Task: estimate the GW (G0W0 from r2SCAN) result for Na₃LiB₂F₁₀ [C2/m].
Answer: calculated bandgap energy 11.67 eV